Task: estimate the PBE result for the (0001) surface of hcp Ni (space group P63/mmc) (6.0 Å film).
Answer: N(E) within ~0.2 eV of EF 1.999 states/eV per atom, spin polarization ratio near the Fermi energy -83.42 % and maximum site-projected spin moment 0.732 μ_B

Task: estimate the PBE result for the (010) surface of WMo₃ (space group Immm) (8.9 Å thick film).
Answer: calculated electronic band gap 0.00 eV

Task: estimate the HSEsol result for NiPdPt2Co4O8 (space group C2/m) (remark: doubtful: a missing or small moment may come from starting with too little spin, or none).
Answer: maximum site-projected spin moment 0.001 μ_B

Task: estimate the rev-vdW-DF2 result for a (110)-oriented slab of GaAs (approximately 10 Å thick, with Sb on the outermost As sites).
Answer: ionization energy 4.56 eV

Task: estimate the LDA result for Ta₂MoC₃ (space group C2/m).
Answer: formation energy -0.42 eV atom⁻¹

Task: estimate the LAK result for SrCa₂PbO (space group P4/mmm).
Answer: cell volume per atom 25.2 Å³ per atom

Task: estimate the PBEsol result for the (001) surface of SiGe (space group Pmma) (H-terminated 11.1 Å slab).
Answer: electron affinity (EA) 3.72 eV

Q: What does PBEsol give for the W_Ti defect (site 3 of 3) in HfTi₅N₆ (space group P2/m) (doped with 20% tungsten)?
A: The lattice parameter along the a axis is 5.243 Å, the lattice constant b is 3.024 Å, the c-axis length is 7.414 Å, the average bond length at the dopant site (6 nearest neighbors) is 2.145 Å and the volume change per atom is 1.171 %.

Q: What does MACE-MPA-0 (machine-learned potential) give for the (010) surface of CrSb2 (space group Pnnm) (16.9 Å film)?
A: The surface energy per unit area is 0.67 J/m2.

Q: What does PBEsol give for the (112̄0) surface of In₂GaN₃ (space group P3m1) (6.8 Å thick film)?
A: The electron affinity (EA) is 4.62 eV.

Task: estimate the PET-OMAD-S (machine-learned potential) result for the Pt_Pd defect in PdNiGaAs (space group Pmn2₁) (site fraction 1/8).
Answer: ΔE_sub -0.04 eV

Task: estimate the PBEsol result for the (100) surface of In₄GaP₅ (space group Imm2) (6.1 Å thick film).
Answer: ionization energy 5.25 eV

Q: What does PBE+D3(BJ) give for the Se_S defect (site 3 of 6) in PdZrWS₆ (space group Cm) (site fraction 1/18)?
A: The N(E) within ~0.4 eV of EF is 0.205 states/eV per atom.

Q: What does PW91 give for the (010) surface of MgZn₃O₄ (space group Amm2) (11.9 Å thick film)?
A: The electron affinity (EA) is 5.85 eV.

Task: estimate the PBEsol result for the Zn_In defect in In₂GaAl₃N₆ (space group P31m) (site fraction 1/6) (remark: doubtful: it includes the strain energy of another functional's geometry).
Answer: ΔE_sub 1.01 eV

Task: estimate the SevenNet-0 (machine-learned potential) result for PtCuAl (space group Ima2) (remark: doubtful: it relaxed to a cell whose proportions differ from the given one's by over 8%).
Answer: cell volume per atom 14.3 Å³ per atom

Task: estimate the MS2 result for a freestanding sheet of ScNbSe₆.
Answer: N(E) within ~0.4 eV of EF 0.267 states/eV per atom

Q: What does PBEsol give for the S_N defect (next to 2 Ge and 1 Si) in Ge₃Si₃N₈ (space group P6̄) (site fraction 1/16)?
A: The lattice parameter along the a axis is 7.834 Å, the c-axis length is 2.996 Å, the average bond length at the dopant site (3 nearest neighbors) is 2.297 Å and the volume change per atom is 1.301 %.

Q: What does PBEsol give for the Mo_W defect in delta-WN (space group P6̄m2) (site fraction 1/18)?
A: The lattice parameter along the a axis is 2.849 Å, the c-axis length is 2.872 Å, the average bond length at the dopant site (6 nearest neighbors) is 2.212 Å and the volume change per atom is -0.068 %.

Q: What does PBE give for the (100) surface of TaRuO₄ (space group Cmmm) (6.4 Å thick film)?
A: The N(E) within ~0.2 eV of EF is 0.805 states/eV per atom.

Q: What does rev-vdW-DF2 give for the Sb_As⁰ defect in Ge₂SbAsTe₅ (space group P3m1) (36-atom supercell, elemental reference states)?
A: The defect formation enthalpy ΔHf is -0.24 eV.

Q: What does PET-OMat-S (machine-learned potential) give for ZnIn₂TeSe₃ (space group Cm)?
A: The incompressibility is 28 GPa.

Task: estimate the PBEsol result for the (010) surface of TaNbO₅ (space group Cm) (9.6 Å thick film).
Answer: surface energy per unit area 0.80 J/m2

Q: What does PBEsol give for C substituting for P (next to 4 Mo and 2 W) in TaWMoP3 (space group Amm2) (6.67% C)?
A: The N(E) within ~0.4 eV of EF is 0.406 states/eV per atom.